Compound & Space group & Case & Theory & Remark & Isotropic ⁶⁹Ga hyperfine coupling a [MHz] & Axial ⁶⁹Ga hyperfine coupling b (A∥ = a + 2b) [MHz] \\
\hline
wurtzite GaN & P63mc & Fe on Ga's site next to a vacancy of N, charge +1, spin 5/2, about Cs symmetry, nucleus: Ga with 3 N at 1.92 Å, 3.23 Å from the atom with the most spin & r2SCAN on HSE06 geometries & the isotropic part lacks core polarization; in a test radical the isotropic part was over 25% off the all-electron value & 14.4 & 2.05 \\